## a bilayer of GaSe-type GaInSe2 (Se-Ga-In-Se from the bottom) on SnSe2 in AbC BaaB stacking, sites lettered from the bottom, anions in capitals, strained to a common lattice
r²SCAN+rVV10 results
remark: not checked against measurements
valence band maximum relative to the vacuum above (at 0.25 of the way from Γ to K): -6.246 eV
share of the valence band maximum on layer 1 from the bottom: 14 %
share of the valence band maximum on layer 2 from the bottom: 86 %
conduction band minimum relative to the vacuum above (at M): -5.581 eV
share of the conduction band minimum on layer 1 from the bottom: 99 %
share of the conduction band minimum on layer 2 from the bottom: 1 %

## Ge (No. 227), F_i at the Lomer dislocation, Burgers vector 1/2⟨110⟩, line along ⟨110⟩, glide plane (001), core structure: 5/7 ring, one defect per 16.1 Å of line
HSE06 on r²SCAN geometries results
remark: not checked against measurements; an electronic state is unsure; the crystal between the cell's cores is strongly sheared
most stable charge state (at the core, Fermi level 12% of the way up the gap): 1 e
most stable charge state (in the bulk, Fermi level 12% of the way up the gap): 1 e
transition level above the bulk valence band (+1/-1, in the bulk): 0.14 eV

## clean p(2×2)-reconstructed Si<sub>0.5</sub>Ge<sub>0.5</sub>(100) surface with asymmetric dimers, Si atom (in Cl5Si2; bonded to 2 Cl and Si, and to Ge of the surface) of reacted Si2Cl6 (split into Cl5Si2 (on Ge) and Cl (on Si)), adsorbed at a surface density of 0.82 × 10¹⁴ per cm²
HSE06 ΔSCF on r²SCAN+rVV10 geometries results
remark: not checked against measurements; one random arrangement of the alloy; other products may be lower
core-level Si 2p3/2 binding-energy shift (relative to Si bonded to 3 Cl and Si in gaseous Si2Cl6): -2.54 eV

## GaAs(110), with one OH on each top Ga and one H on each top As, band of the Ga-O stretch of OH bonded to Ga (4 modes per cell) at the reacting site after the step O-H* + MoO2Cl2 → O-MoO2Cl* + HCl, 1.4 nm² cell
r²SCAN+rVV10 results
remark: the product may have lower forms
harmonic wavenumber (intensity-weighted mean): 634 cm-1
harmonic wavenumber with D in place of H: 623 cm-1

## (001)-oriented polar orthorhombic Hf<sub>0.5</sub>Zr<sub>0.5</sub>O<sub>2</sub> (space group Pca2_1) between short-circuited vanadium-terminated VN(111) electrodes, 8 cation planes thick, ordered alloy, rock-salt VN strained to fit the film, abrupt single-domain model, polarization counted from cubic fluorite, polarized from bottom to top, with one O moved from the film's outermost layer into the electrode at the bottom interface, one per 79 Å², neutral cell, planes counted from the interface that the polarization points away from
r²SCAN+rVV10 results
remark: not checked against measurements; an electrode reconstructed; the defect may be spread over several sites
defect-induced band shift relative to the Fermi level in cation plane 1: 0.14 eV
defect-induced band shift relative to the Fermi level in cation plane 2: 0.15 eV
defect-induced band shift relative to the Fermi level in cation plane 3: 0.12 eV
defect-induced band shift relative to the Fermi level in cation plane 4: 0.10 eV
defect-induced band shift relative to the Fermi level in cation plane 5: 0.07 eV
defect-induced band shift relative to the Fermi level in cation plane 6: 0.04 eV

## amorphous SiO<sub>2</sub> with 4.1 × 10¹⁴ F atoms/cm², etch step (*O)3SiF + HCl(g) → (*O)2SiClF + *OH (HCl breaking the Si-O back bond), at the silicon atom that originally has one 1.56 Å Si-F bond and 1.61, 1.62 and 1.64 Å Si-O bonds, losing the 1.64 Å bond, 1.45 nm² per cell
rev-vdW-DF2//r²SCAN+rVV10 results
remark: not checked against measurements; one patch of a glass that a learned potential made; one site of one small amorphous model; the surface is metastable, as it has a lower form
adsorption energy before reaction (negative if bound): -0.26 eV
reaction energy (from the separated reactants to the product): -0.69 eV
reaction energy (from the separated reactants to the product, at the best site found): -0.76 eV

## amorphous In-Ga oxide (In:Ga = 1:1), In atom (with a share of the trapped electrons; neighbours O at 2.15, 2.18, 2.20 and 2.47 Å; nearest metal Ga at 2.70 Å; 2.86 Å from the defect) at interstitial H (charge -1; as a hydroxyl; nearest metals Ga at 2.3 Å, Ga at 2.5 Å, In at 2.6 Å, Ga at 2.6 Å and In at 2.9 Å)
r²SCAN results
remark: not checked against measurements; a learned potential made the glass; metals trap two of the electrons, and in HSE06 such forms are almost never as stable as charge +1; includes a lasting rearrangement of the glass; without the cell's charged background, about 0.2 eV higher per unit of positive charge; with the core hole its sign may differ
initial-state In 1s binding-energy shift (relative to its element's mean in the defect-free film): 0.43 eV
initial-state In 1s binding-energy shift (relative to the same atom without the defect): 0.25 eV

## amorphous 2:1:3 indium-gallium-zinc oxide, Zn atom (bonded to 4 O; 2.93 Å from the defect) at interstitial H (charge +1; as a hydroxyl; nearest metals In at 2.4 Å, Zn at 2.4 Å, Zn at 2.5 Å, Zn at 2.6 Å and Zn at 2.7 Å)
r²SCAN results
remark: not checked against measurements; a learned potential made the glass; without the cell's charged background, about 0.2 eV higher per unit of positive charge; with the core hole its sign may differ
initial-state Zn 1s binding-energy shift (relative to its element's mean in the defect-free film): 0.40 eV
initial-state Zn 1s binding-energy shift (relative to the same atom without the defect): -0.03 eV

## a-InZnO (In:Zn = 1:1), O atom (bonded to 4 In; to 3 In without the defect; 3.20 Å from the defect) at an O vacancy (charge +2; the missing O was bonded to 3 In and 1 Zn; nearest metals Zn at 1.8 Å, In at 2.5 Å, In at 2.7 Å, In at 2.7 Å and Zn at 3.0 Å)
r²SCAN results
remark: such values missed their lab check; a learned potential made the glass; includes a lasting rearrangement of the glass
quadrupole coupling C_Q of ¹⁷O: 1.64 MHz
field-gradient asymmetry η: 0.73

## amorphous In-Zn oxide (In:Zn = 5:1), O atom (of a hydroxyl; neighbours Zn at 2.02 Å (which has 4 O), In at 2.18 Å (6 O), In at 2.37 Å (6 O); H at 0.992 Å; 0.99 Å from the defect) at interstitial H (charge +1; as a hydroxyl; nearest metals Zn at 2.4 Å, In at 2.6 Å, In at 2.7 Å, In at 3.0 Å and In at 3.1 Å)
LAK on r²SCAN geometries results
remark: such values missed their lab check; a learned potential made the glass
quadrupole coupling C_Q of ¹⁷O: -4.86 MHz
field-gradient asymmetry η: 0.46

## MoS<sub>2</sub> monolayer on a polar CuInP<sub>2</sub>Se<sub>6</sub> monolayer, commensurate 2×2 on 1×1 cell with the polar layer strained, its dipole moment away from MoS<sub>2</sub>, contact on the side without Cu
rev-vdW-DF2 results
remark: not checked against measurements; sensitive to the choice of valence shells
interlayer binding energy: 17.70 meV/Å²
interlayer spacing between the facing atomic planes: 3.330 Å

## α-PbO<sub>2</sub>-type TiO<sub>2</sub> with 1 La and 1 Sb both substituting for Ti per 16 formula units, most stable arrangement identified, cell fully relaxed at 0 GPa
HSE06 on r²SCAN+rVV10 geometries results
remark: the same calculation in r2SCAN+rVV10 missed its lab check; the rutile cell is partly reconstructed; the rutile cell can't hold a distortion that may lower it; the α-PbO2-type cell is partly reconstructed; these methods wrongly put other TiO2 phases below rutile; the α-PbO2-type cell's phonons weren't tested
energy relative to the rutile phase: -43.8 meV per formula unit

## reaction SiH3Cl* → SiH3* + Cl* on Ni-terminated δ-Ni2Si(100) (axes b < a < c) precovered with 5.7 Cl per nm², 1.05 nm² of surface per periodic cell
rev-vdW-DF2 results
remark: not checked against measurements; the layer rearranges into a higher form than its reference, and a lower one may exist
reaction energy (each species adsorbed separately): -0.09 eV

## monoclinic HfO<sub>2</sub>, nearest-neighbor In<sub>Hf</sub>–N<sub>O</sub> pair, charge +3, spin 1/2, on the O site with 3 Hf at a mean 2.08 Å, about C1 symmetry, nucleus: Hf with 7 O at 2.02 to 2.24 Å and 1 N at 2.58 Å, 2.58 Å from the atom with the most spin
HSE06 results
remark: the isotropic part lacks core polarization
isotropic ¹⁷⁷Hf hyperfine coupling a: 14.9 MHz
axial ¹⁷⁷Hf hyperfine coupling b (A∥ = a + 2b): 1.04 MHz

## 4H-SiC (P63mc), B on Si's site next to Be on Si's site, in its lowest form at each charge
DD-r²SCAN results
remark: not checked against measurements
transition level above valence band (0/-1): 0.45 eV
pressure coefficient of the transition level's height above the valence band (0/-1): 0 meV/GPa
pressure coefficient of the transition level's depth below the conduction band (0/-1): 3 meV/GPa

## As substituting for the C atom at a dangling-bond site (three Si back bonds) near the interface between SiO<sub>2</sub> and the polar faces of 4H-SiC, distance from interface 2 1.0 Å, within 4H-SiC, (000-1) C-face in contact with SiO<sub>2</sub>
HISS results
remark: one site in one model; not checked against measurements
passivation reaction energy (negative if exothermic) exchanging atoms with grey As and graphite (Fermi level at mid-gap of 4H-SiC): -0.40 eV

## indium gallium zinc oxide (InGaZnO<sub>4</sub>) (No. 10), nearest-neighbor Hf<sub>In</sub>–Li<sub>Zn</sub> pair, Ga and Zn ordered in rows, charge +1, spin 1/2, on the In site with 6 O at a mean 2.19 Å, about C1 symmetry, nucleus: In with 6 O at 2.16 to 2.23 Å, 4.63 Å from the atom with the most spin
PBEsol on HSE06 geometries results
quadrupole coupling eQVzz/h of ¹¹⁵In: 191 MHz
net spin on the atom (in its Voronoi cell): 0.000 electrons

## amorphous In-Zn oxide (In:Zn = 2:1), Zn atom (bonded to 5 O at 1.93 to 2.34 Å), defect-free, quenched sample 6
LAK on r²SCAN geometries results
remark: such values missed their lab check; a learned potential made the glass
quadrupole coupling C_Q of ⁶⁷Zn: -20.3 MHz

## the reaction cyclo[CH(O)CHCH2CH2CHCH]* → cyclo[CH(O)CHCHCH2CHCH]* + H* on Ir(100)
harmonic transition-state theory on r²SCAN+rVV10//rev-vdW-DF2 results
remark: the same calculation in rev-vdW-DF2 missed its lab check on barriers
log10 of the forward rate constant in s⁻¹ (200 °C): 10.0
log10 of the forward rate constant in s⁻¹ (300 °C): 10.4
log10 of the forward rate constant in s⁻¹ (400 °C): 10.8
log10 of the backward rate constant in s⁻¹ (300 °C, per site at unit coverages): 3.5

## adsorbate-free W(110), one impact of a neutral 25 eV Xe atom, normal incidence, impact parameter 0.87 Å to a topmost W and 0.84 Å to a second W 2.1 Å below the top, T = 0 K
r²SCAN molecular dynamics results
remark: one trajectory, not a mean
greatest depth of the Xe (below the host's highest atom, negative above it): -1.29 Å
closest approach of the projectile to any W atom: 1.88 Å
greatest recoil energy of any of the slab's W atoms: 11.92 eV

## amorphous In-Ga oxide (In:Ga = 1:2), O atom (neighbours Ga at 1.79 Å (which has 4 O), Ga at 1.89 Å (5 O), Ga at 2.00 Å (6 O)), defect-free, quenched sample 2, 1 eV broadening, energy scale calibrated to ZnO's measured peak
r²SCAN with half a core hole results
remark: not checked against measurements; a learned potential made the glass
peak cross-section of the O K-edge absorption (1st of 4 peaks): 1.34 Mb
peak cross-section of the O K-edge absorption (2nd of 4 peaks): 1.03 Mb
peak cross-section of the O K-edge absorption (3rd of 4 peaks): 0.95 Mb
peak cross-section of the O K-edge absorption (4th of 4 peaks): 0.41 Mb

## single Ni adatom at an A step (with a square microfacet) of Pd(111)
transition-state theory on RPBE with PBEsol's prefactor results
remark: the same calculation in r2SCAN+rVV10 missed its lab check on barriers; the slab's magnetism may be an artefact
rate per path of hopping on the terrace (25 °C): 1.7e+10 s⁻¹
rate per path of hopping on the terrace (100 °C): 4.7e+10 s⁻¹

## diamond cubic Si (No. 227), nearest-neighbor Te<sub>Si</sub>–Te<sub>Si</sub> pair, charge +2, atom: Si with 3 Si at 2.33 to 2.35 Å and 1 Te at 2.58 Å, 2.6 Å from the defect
PBEsol ΔSCF on r²SCAN geometries results
remark: such values missed their lab check; one k-point can split like atoms by about 0.3 eV; the frozen core may make Si's shifts 10 to 20% too large
core-level Si 2p binding-energy shift (relative to the perfect crystal): 0.98 eV

## gaseous Sb(NCO)3, name: tris(isocyanato)antimony
ωB97M-V//ωB97X-D3(BJ) results
N 2p share of the orbital emptied by vertical ionization: 43 %
O 2p share of the orbital emptied by vertical ionization: 20 %
Sb 5p share of the orbital emptied by vertical ionization: 17 %
Sb 5s share of the orbital emptied by vertical ionization: 14 %
root-mean-square radius of the orbital emptied by vertical ionization: 2.4 Å

## Ru(acac)2(CO)2 adsorbed on Ru(10-15) precovered with 5.9 Al per nm², 1.69 nm² cell, acac: acetylacetonate
r²SCAN+rVV10//rev-vdW-DF2 results
remark: the same calculation in rev-vdW-DF2 missed its lab check on clean surfaces
adsorption energy (negative if bound): -5.08 eV

## sapphire (Al<sub>2</sub>O<sub>3</sub>), nearest-neighbor C<sub>O</sub>–Zn<sub>Al</sub> pair, defect charge of +1
r²SCAN results
Bader charge of O (one atom 1.9 Å from the defect's centre): -1.37 e
Bader charge of Al (one atom 2.1 Å from the defect's centre): 2.50 e
Bader charge of O (one atom 2.3 Å from the defect's centre): -1.41 e
Bader charge of Al (one atom 2.3 Å from the defect's centre): 2.49 e
Bader charge of O (one atom 2.4 Å from the defect's centre): -1.65 e
Bader charge of O (one atom 2.5 Å from the defect's centre): -1.58 e

## adsorbate-free GaN(10-10), ordered monolayer of the carboxylic acid C12H22O2 (R-COOH → RCOO* + H*, R = undec-10-enyl, H* on a surface anion), molecules packed at 3.04 per nm², 1 to a cell
r²SCAN+rVV10 on rev-vdW-DF2 geometries results
remark: not checked against measurements
reaction energy per molecule (from the uncoated surface and the gas, negative if favourable): -4.49 eV

## bare rhodium (111) substrate, band of the bend of CH bonded to two C and Ru (mixed with the C-C stretch of CH bonded to two C and Ru; the highest in wavenumber of 6 such; 2 modes per cell) at the reacting site after the step RuCp2 → Ru(C5H5)* + C5H5*, cell covering 1.0 square nanometres
r²SCAN+rVV10 results
remark: such values missed their lab check in r2SCAN+rVV10; the product may have lower forms
harmonic wavenumber (intensity-weighted mean): 1437 cm-1
harmonic wavenumber with D in place of H: 1320 cm-1

## bare rutile SnO2(110), ordered monolayer of the phosphonic acid C12H11O3P (R-PO(OH)2 → RPO3H* + H*, R = biphenyl-4-yl, H* on a surface anion), 4.66 molecules per nm², 2 per cell
BEEF-vdW on rev-vdW-DF2 geometries results
remark: this kind of calculation missed its lab check; sensitive to the slab's thickness; such changes were mostly too negative; not every molecule is bonded to the surface; protons moved, so the layer isn't quite the equation's product
change in work function on coating (the step in the vacuum level, with no band bending): -2.51 eV

## initially bare diamond(100), with symmetric dimers (2×1), after adsorbing 15.8 HF per nm², simulation cell with a 1.01 nm² cross-section parallel to the surface
r²SCAN+rVV10 results
remark: from a provisional projection; r2SCAN+rVV10's magnetism here may be an artefact
mean ICOHP of the intact back bonds to C before the modification (surface C bonded to 1 F of the added atoms): -12.84 eV
mean ICOHP of the intact back bonds to C after the modification (surface C bonded to 1 F of the added atoms): -10.31 eV

## palladium silicide (Pd<sub>2</sub>Si) (No. 189), Sb<sub>Pd</sub>, lowest-energy inequivalent site
optB86b-vdW on r²SCAN geometries results
remark: not checked against measurements
solution energy (against bulk Sb and bulk Pd): 1.97 eV

## In replacing one Si atom near the interface of the Si<sub>4</sub>O<sub>5</sub>N<sub>2</sub>/Si(001) stack after H addition, 3.4 Å from interface 1 on the Si side
HISS results
remark: one site in one model; not checked against measurements
binding energy (positive if bound) relative to a free H atom (charge 0 before and after): 2.75 eV
binding energy (positive if bound) relative to a free H atom (Fermi level at the VBM of Si): 2.75 eV
binding energy (positive if bound) relative to a free H atom (Fermi level at mid-gap of Si): 2.28 eV
binding energy (positive if bound) relative to a free H atom (Fermi level at the CBM of Si): 1.57 eV